- m-HfO₂ (P21/c), +3% biaxial strain relative to the polar phase's (101) plane, lowest-energy orientation for this phase: r2SCAN+rVV10 Z*(Hf), mean 5.16 e, Z*(O), mean -2.58 e